{"compound": "clean Cu(111) surface versus an a-SiO2 surface with 4.1 OH groups per nm²", "system": "initial uptake of AlCl3 after the inhibitor butanethiol (100 Pa; a layer with a one-molecule gap in each cell wherever it stays), precursor at 10 Pa", "method": "transition-state theory on r²SCAN+rVV10 (no better than guessing on published processes)", "remark": "this method missed its lab check on sticking probabilities; first steps on ideal surfaces, not a film's selectivity; one patch of a glass that a learned potential made; the limits are for a further step that takes 1 s or no time; the reference surface relaxed to a lower form; the slab has a lower form; this approach missed its lab check on selectivity; uptake on Cu(111) is rough; uptake on SiO2 may be too high", "lower limit of log10 of the uptake rate on Cu(111) over that on SiO2 (150 °C)": -5.2, "lower limit of log10 of the uptake rate on Cu(111) over that on SiO2 (250 °C)": -7.3, "upper limit of log10 of the uptake rate on Cu(111) over that on SiO2 (150 °C)": -2.1, "upper limit of log10 of the uptake rate on Cu(111) over that on SiO2 (250 °C)": -2.5}